Calculated properties

r2SCAN meta-GGA run on θ-copper dialuminide finished: resistivity rise at 300 K = 0.38 % per K, resistivity at 77 K = 0.68 μΩ cm, resistivity of 8nm wire along best of three axes at 300 K = 14 μΩ cm, current weighted mean free path at 300 K = 16 nm, Drude lifetime at 300 K = 12 fs, electronic thermal conductivity by Wiedemann Franz at 300 K = 130 W/(m K)
r2SCAN meta-GGA run on Pd2Ga3 in P-3m1 finished: resistivity rise at 300 K = 0.35 % per K, resistivity at 77 K = 3.4 μΩ cm, resistivity of 8nm wire along best of three axes at 300 K = 28 μΩ cm, current weighted mean free path at 300 K = 9.0 nm, Drude lifetime at 300 K = 8.9 fs, electronic thermal conductivity by Wiedemann Franz at 300 K = 41 W/(m K)
r2SCAN meta-GGA run on Ti₂InC MAX phase finished: resistivity rise at 300 K = 0.43 % per K, resistivity at 77 K = 1.0 μΩ cm, resistivity of 8nm wire along best of three axes at 300 K = 18 μΩ cm, current weighted mean free path at 300 K = 18 nm, Drude lifetime at 300 K = 31 fs, electronic thermal conductivity by Wiedemann Franz at 300 K = 62 W/(m K)
r2SCAN meta-GGA run on In2BiTe in R-3m finished: resistivity rise at 300 K = 0.34 % per K, resistivity at 77 K = 5.3 μΩ cm, resistivity of 8nm wire along best of three axes at 300 K = 46 μΩ cm, current weighted mean free path at 300 K = 7.5 nm, Drude lifetime at 300 K = 6.0 fs, electronic thermal conductivity by Wiedemann Franz at 300 K = 31 W/(m K)
r2SCAN meta-GGA run on AlB2-type magnesium diboride in P6/mmm finished: resistivity rise at 300 K = 0.64 % per K, resistivity at 77 K = 0.083 μΩ cm, resistivity of 8nm wire along best of three axes at 300 K = 18 μΩ cm, current weighted mean free path at 300 K = 18 nm, Drude lifetime at 300 K = 15 fs, electronic thermal conductivity by Wiedemann Franz at 300 K = 110 W/(m K)
DFT (PBEsol) run on YRh₄Ge₂ in Pnma finished: resistivity rise at 300 K = 0.36 % per K, resistivity at 77 K = 13 μΩ cm, resistivity of 8nm wire along best of three axes at 300 K = 58 μΩ cm, current weighted mean free path at 300 K = 5.3 nm, Drude lifetime at 300 K = 16 fs, electronic thermal conductivity by Wiedemann Franz at 300 K = 9.8 W/(m K)
r2SCAN meta-GGA run on MgIr2 in P63/mmc finished: resistivity rise at 300 K = 0.35 % per K, resistivity at 77 K = 7.1 μΩ cm, resistivity of 8nm wire along best of three axes at 300 K = 46 μΩ cm, current weighted mean free path at 300 K = 3.5 nm, Drude lifetime at 300 K = 6.4 fs, electronic thermal conductivity by Wiedemann Franz at 300 K = 20 W/(m K)
r2SCAN meta-GGA run on LaMg₄Cu in P-62m finished: resistivity rise at 300 K = 0.36 % per K, resistivity at 77 K = 6.7 μΩ cm, resistivity of 8nm wire along best of three axes at 300 K = 24 μΩ cm, current weighted mean free path at 300 K = 5.2 nm, Drude lifetime at 300 K = 11 fs, electronic thermal conductivity by Wiedemann Franz at 300 K = 19 W/(m K)
r2SCAN meta-GGA run on Hf₂Ag in I4/mmm finished: resistivity rise at 300 K = 0.35 % per K, resistivity at 77 K = 3.6 μΩ cm, resistivity of 8nm wire along best of three axes at 300 K = 40 μΩ cm, current weighted mean free path at 300 K = 13 nm, Drude lifetime at 300 K = 20 fs, electronic thermal conductivity by Wiedemann Franz at 300 K = 40 W/(m K)
r2SCAN meta-GGA run on RhAuZn2 in P4/mmm finished: resistivity rise at 300 K = 0.35 % per K, resistivity at 77 K = 1.3 μΩ cm, resistivity of 8nm wire along best of three axes at 300 K = 23 μΩ cm, current weighted mean free path at 300 K = 30 nm, Drude lifetime at 300 K = 29 fs, electronic thermal conductivity by Wiedemann Franz at 300 K = 100 W/(m K)
r2SCAN meta-GGA run on Pd₃Te₄ in Fd-3m finished: resistivity rise at 300 K = 0.35 % per K, resistivity at 77 K = 7.9 μΩ cm, resistivity of 8nm wire along best of three axes at 300 K = 57 μΩ cm, current weighted mean free path at 300 K = 5.1 nm, Drude lifetime at 300 K = 9.2 fs, electronic thermal conductivity by Wiedemann Franz at 300 K = 18 W/(m K)
r2SCAN meta-GGA run on CoGa₃ in P4₂/mnm finished: resistivity rise at 300 K = 0.35 % per K, resistivity at 77 K = 14 μΩ cm, resistivity of 8nm wire along best of three axes at 300 K = 120 μΩ cm, current weighted mean free path at 300 K = 5.9 nm, Drude lifetime at 300 K = 11 fs, electronic thermal conductivity by Wiedemann Franz at 300 K = 10 W/(m K)
PBEsol with spin–orbit coupling run on SrAu₃In₃ in Pmmn finished: resistivity rise at 300 K = 0.34 % per K, resistivity at 77 K = 5.6 μΩ cm, resistivity of 8nm wire along best of three axes at 300 K = 33 μΩ cm, current weighted mean free path at 300 K = 7.9 nm, Drude lifetime at 300 K = 10 fs, electronic thermal conductivity by Wiedemann Franz at 300 K = 29 W/(m K)
r2SCAN meta-GGA run on V3C2 in R-3c finished: resistivity rise at 300 K = 0.43 % per K, resistivity at 77 K = 4.6 μΩ cm, resistivity of 8nm wire along best of three axes at 300 K = 36 μΩ cm, current weighted mean free path at 300 K = 2.2 nm, Drude lifetime at 300 K = 6.7 fs, electronic thermal conductivity by Wiedemann Franz at 300 K = 14 W/(m K)
PBEsol with spin–orbit coupling run on Y₂Au₃GaAl₄ in P-4m2 finished: resistivity rise at 300 K = 0.36 % per K, resistivity at 77 K = 4.0 μΩ cm, resistivity of 8nm wire along best of three axes at 300 K = 32 μΩ cm, current weighted mean free path at 300 K = 7.7 nm, Drude lifetime at 300 K = 10 fs, electronic thermal conductivity by Wiedemann Franz at 300 K = 34 W/(m K)
r2SCAN meta-GGA run on TaNbPt2 in Cmmm finished: resistivity rise at 300 K = 0.36 % per K, resistivity at 77 K = 1.5 μΩ cm, resistivity of 8nm wire along best of three axes at 300 K = 15 μΩ cm, current weighted mean free path at 300 K = 9.9 nm, Drude lifetime at 300 K = 12 fs, electronic thermal conductivity by Wiedemann Franz at 300 K = 73 W/(m K)
r2SCAN meta-GGA run on Hf in P63/mmc finished: resistivity rise at 300 K = 0.34 % per K, resistivity at 77 K = 11 μΩ cm, resistivity of 8nm wire along best of three axes at 300 K = 55 μΩ cm, current weighted mean free path at 300 K = 2.0 nm, Drude lifetime at 300 K = 4.8 fs, electronic thermal conductivity by Wiedemann Franz at 300 K = 14 W/(m K)
r2SCAN meta-GGA run on niobium subcarbide in Pnma finished: resistivity rise at 300 K = 0.42 % per K, resistivity at 77 K = 3.7 μΩ cm, resistivity of 8nm wire along best of three axes at 300 K = 67 μΩ cm, current weighted mean free path at 300 K = 13 nm, Drude lifetime at 300 K = 27 fs, electronic thermal conductivity by Wiedemann Franz at 300 K = 20 W/(m K)
r2SCAN meta-GGA run on Ti₄CN in P2₁/c finished: resistivity rise at 300 K = 0.44 % per K, resistivity at 77 K = 2.1 μΩ cm, resistivity of 8nm wire along best of three axes at 300 K = 45 μΩ cm, current weighted mean free path at 300 K = 5.0 nm, Drude lifetime at 300 K = 13 fs, electronic thermal conductivity by Wiedemann Franz at 300 K = 25 W/(m K)
PBEsol with spin–orbit coupling run on Hf5ZnSb3 in P63/mcm finished: resistivity rise at 300 K = 0.35 % per K, resistivity at 77 K = 13 μΩ cm, resistivity of 8nm wire along best of three axes at 300 K = 65 μΩ cm, current weighted mean free path at 300 K = 5.2 nm, Drude lifetime at 300 K = 15 fs, electronic thermal conductivity by Wiedemann Franz at 300 K = 11 W/(m K)
r2SCAN meta-GGA run on SrPtIn₆ in P4/mmm finished: resistivity rise at 300 K = 0.34 % per K, resistivity at 77 K = 3.7 μΩ cm, resistivity of 8nm wire along best of three axes at 300 K = 32 μΩ cm, current weighted mean free path at 300 K = 12 nm, Drude lifetime at 300 K = 11 fs, electronic thermal conductivity by Wiedemann Franz at 300 K = 42 W/(m K)
PBEsol with spin–orbit coupling run on HfAu in P4/nmm finished: resistivity rise at 300 K = 0.35 % per K, resistivity at 77 K = 3.5 μΩ cm, resistivity of 8nm wire along best of three axes at 300 K = 29 μΩ cm, current weighted mean free path at 300 K = 8.3 nm, Drude lifetime at 300 K = 15 fs, electronic thermal conductivity by Wiedemann Franz at 300 K = 41 W/(m K)
r2SCAN meta-GGA run on Nb₂Sn in I4/mmm finished: resistivity rise at 300 K = 0.37 % per K, resistivity at 77 K = 3.1 μΩ cm, resistivity of 8nm wire along best of three axes at 300 K = 33 μΩ cm, current weighted mean free path at 300 K = 8.3 nm, Drude lifetime at 300 K = 14 fs, electronic thermal conductivity by Wiedemann Franz at 300 K = 32 W/(m K)
r2SCAN meta-GGA run on Ti₂GeSi in P2₁/m finished: resistivity rise at 300 K = 0.40 % per K, resistivity at 77 K = 2.5 μΩ cm, resistivity of 8nm wire along best of three axes at 300 K = 62 μΩ cm, current weighted mean free path at 300 K = 14 nm, Drude lifetime at 300 K = 37 fs, electronic thermal conductivity by Wiedemann Franz at 300 K = 27 W/(m K)